Computed values

DFT-r2SCAN predicts that Na4AgF4Br (Cm) has an average distance between Ag and its 6 nearest neighbours of 2.574 Å and an average distance between Na and its 6 nearest neighbours of 2.518 Å.